[DFT-r2SCAN] monoclinic SbTeSe (space group C2/m): length of lattice vector a = 14.46 Å, unit-cell parameter b = 4.224 Å, unit-cell parameter c = 6.893 Å, volumetric mass density = 5.703 g/cm^3, avg. NN distance rNN = 2.634 Å, β (conventional cell) = 114.7 degrees
[DFT-r2SCAN] tetragonal ZnCu2I4 (space group P-42m): length of lattice vector a = 6.060 Å, unit-cell parameter c = 5.940 Å
[DFT-r2SCAN] rhombohedral ordered Ge1.5Si1.5N4 (space group R3), Ga_Ge defect, 1 out of 6: length of lattice vector a = 9.387 Å, unit-cell parameter c = 5.761 Å, average nearest-neighbor distance at the 4-coordinate dopant site = 1.894 Å, relative change in volume per atom = 0.847 %
[DFT-HSE06] orthorhombic silver sesquioxide (space group Fdd2), In_Ag defect, 8.33% In substitution: length of lattice vector a = 10.49 Å, unit-cell parameter b = 12.79 Å, unit-cell parameter c = 3.797 Å, average nearest-neighbor distance at the 4-coordinate dopant site = 2.143 Å, relative change in volume per atom = 0.231 %
[DFT-PBEsol] CaCr2B6 (space group Immm), Mo substituting for Cr, 1 in 6: length of lattice vector a = 3.035 Å, unit-cell parameter b = 6.612 Å, unit-cell parameter c = 8.285 Å, average nearest-neighbor distance at the 10-coordinate dopant site = 2.230 Å, relative change in volume per atom = 2.540 %
[DFT-PBEsol] tetragonal HgTl2SiTe4 (space group I-42m): length of lattice vector a = 8.326 Å, unit-cell parameter c = 6.985 Å, volumetric mass density = 7.872 g/cm^3, avg. NN distance rNN = 2.809 Å, minimum nearest-neighbour distance = 2.552 Å [expt.: a = 8.393, c = 7.04 Å (tetragonal), density = 7.687 g/cm³ (tetragonal, X-ray density)]
[DFT-r2SCAN] YNi2Ga (space group P63/mmc): length of lattice vector a = 4.110 Å, unit-cell parameter c = 8.914 Å, volumetric mass density = 7.031 g/cm^3, avg. NN distance rNN = 2.508 Å, minimum nearest-neighbour distance = 2.428 Å
[DFT-r2SCAN] monoclinic hafnium germanate (space group C2/c), In_Hf defect, 1 out of 4: length of lattice vector a = 6.876 Å, unit-cell parameter b = 10.61 Å, unit-cell parameter c = 4.865 Å, average nearest-neighbor distance at the 8-coordinate dopant site = 2.265 Å, relative change in volume per atom = 1.847 %
[DFT-PBEsol] Ti6Pb2O (space group P-3m1): length of lattice vector a = 5.938 Å, unit-cell parameter c = 4.756 Å
[DFT-r2SCAN] Ca2RhIn3 (space group P63/mmc): length of lattice vector a = 5.938 Å, unit-cell parameter c = 9.155 Å
[DFT-r2SCAN] rhombohedral ordered Si0.5Ge0.5 (space group R3), Sb_Ge defect (next to 2 Ge and 2 Si), 1 out of 16: length of lattice vector a = 9.645 Å, unit-cell parameter c = 5.915 Å, average nearest-neighbor distance at the 4-coordinate dopant site = 2.630 Å, relative change in volume per atom = 1.496 %
[DFT-r2SCAN] TiAl3-type InPd3, Ag_Pd defect (site 1 of 2), 1 out of 24: length of lattice vector a = 4.141 Å, unit-cell parameter c = 7.492 Å, average nearest-neighbor distance at the 12-coordinate dopant site = 2.852 Å, relative change in volume per atom = 0.447 %
[DFT-r2SCAN] tetragonal GaPdY2 (space group P4/mmm), Ge_Ga defect, 1 out of 8: length of lattice vector a = 3.503 Å, unit-cell parameter c = 7.218 Å, average nearest-neighbor distance at the 8-coordinate dopant site = 3.075 Å, relative change in volume per atom = -0.026 %
[DFT-r2SCAN] CsAg2Br3 (space group Cmcm): length of lattice vector a = 10.58 Å, unit-cell parameter b = 13.57 Å, unit-cell parameter c = 5.817 Å, volumetric mass density = 4.678 g/cm^3, avg. NN distance rNN = 2.868 Å, mean nearest-neighbour (NN) distance of bromine for a coordination number of 2 = 2.716 Å
[DFT-PBEsol] monoclinic Mo6V (space group C2/m): length of lattice vector a = 7.607 Å, unit-cell parameter b = 4.388 Å, unit-cell parameter c = 6.766 Å, volumetric mass density = 9.946 g/cm^3, avg. NN distance rNN = 2.664 Å, mean nearest-neighbour (NN) distance of molybdenum for a coordination number of 8 = 2.689 Å
[r2SCAN+D3(BJ)] triclinic W2Nb2S7Se (space group P1), Te_S defect (site 6 of 7), 1 out of 28: length of lattice vector a = 3.281 Å, unit-cell parameter b = 5.691 Å, unit-cell parameter c = 12.83 Å, average nearest-neighbor distance at the 3-coordinate dopant site = 2.744 Å, relative change in volume per atom = 1.584 %
[DFT-r2SCAN] tetragonal GaMnGe (space group P4/nmm), Re_Ga defect, 1 out of 8: length of lattice vector a = 4.032 Å, unit-cell parameter c = 5.854 Å, average nearest-neighbor distance at the 9-coordinate dopant site = 2.641 Å, relative change in volume per atom = -0.514 %
[DFT-r2SCAN] monoclinic Al2Ga3InN6 (space group P2): length of lattice vector a = 4.541 Å, unit-cell parameter b = 4.540 Å, unit-cell parameter c = 7.179 Å
[DFT-r2SCAN] rhombohedral ordered CoGe0.5Si0.5 (space group R3), Cu_Ge defect (site 2 of 2), 1 out of 8 (remark: doubtful): length of lattice vector a = 6.308 Å, unit-cell parameter c = 15.74 Å, average nearest-neighbor distance at the 13-coordinate dopant site = 2.595 Å, relative change in volume per atom = 0.530 %
[DFT-PBEsol] trigonal NiRu (space group P3m1): length of lattice vector a = 2.624 Å, unit-cell parameter c = 16.18 Å, volumetric mass density = 11.00 g/cm^3, avg. NN distance rNN = 2.510 Å, minimum nearest-neighbour distance = 2.458 Å
[DFT-r2SCAN] TiNb2WC2 (space group Pm), O substituting for C (next to 5 Nb and 1 Ti), 1 in 8: length of lattice vector a = 4.859 Å, unit-cell parameter b = 3.062 Å, unit-cell parameter c = 10.66 Å, average nearest-neighbor distance at the 6-coordinate dopant site = 2.185 Å, relative change in volume per atom = -0.689 %
[DFT-r2SCAN] trigonal Sn3CuAuCo (space group P-3m1), Pd_Cu defect, 1 out of 6: length of lattice vector a = 4.088 Å, unit-cell parameter c = 15.92 Å, average nearest-neighbor distance at the 8-coordinate dopant site = 2.717 Å, relative change in volume per atom = 0.537 %
[DFT-r2SCAN] VPt3 (space group Pm-3m), Sr substituting for V, 1 in 8: length of lattice vector a = 3.931 Å, average nearest-neighbor distance at the 12-coordinate dopant site = 2.896 Å, relative change in volume per atom = 2.549 %
[DFT-r2SCAN] orthorhombic Ru5Sc6Ge (space group Immm): length of lattice vector a = 4.516 Å, unit-cell parameter b = 6.507 Å, unit-cell parameter c = 13.56 Å
[DFT-PBEsol] trigonal Co9Ir5 (space group P3m1), Au_Ir defect (site 3 of 5), 6.67% Au substitution: length of lattice vector a = 2.617 Å, unit-cell parameter c = 28.52 Å, average nearest-neighbor distance at the 12-coordinate dopant site = 2.633 Å, relative change in volume per atom = 0.674 %
[DFT-r2SCAN] ScPd7P2 (space group I4/mmm): length of lattice vector a = 3.971 Å, unit-cell parameter c = 19.50 Å
[DFT-r2SCAN] monoclinic Au2AgCsSe2 (space group C2/m): length of lattice vector a = 10.17 Å, unit-cell parameter b = 6.500 Å, unit-cell parameter c = 5.882 Å
[DFT-PBEsol] tetragonal Ag3LiCl4 (space group I-42m), S_Cl defect, 12.5% S substitution: length of lattice vector a = 5.624 Å, unit-cell parameter c = 11.52 Å, average nearest-neighbor distance at the 4-coordinate dopant site = 2.364 Å, relative change in volume per atom = -5.380 %
[DFT-r2SCAN] trigonal In4N3P (space group P3m1): length of lattice vector a = 3.678 Å, unit-cell parameter c = 12.16 Å
[DFT-r2SCAN] hexagonal Al2Ni3Ca (space group P6/mmm), Zr_Ca defect, 1 out of 6: length of lattice vector a = 5.198 Å, unit-cell parameter c = 3.762 Å, average nearest-neighbor distance at the 18-coordinate dopant site = 3.079 Å, relative change in volume per atom = -1.431 %
[DFT-r2SCAN] Rh2AuIn (space group P4/mmm), Ga substituting for Au, 12.5% Ga: length of lattice vector a = 4.426 Å, unit-cell parameter c = 3.257 Å, average nearest-neighbor distance at the 8-coordinate dopant site = 2.632 Å, relative change in volume per atom = -0.675 %
[DFT-PBEsol] rhombohedral GaMo2C (space group R3m): length of lattice vector a = 3.005 Å, unit-cell parameter c = 19.83 Å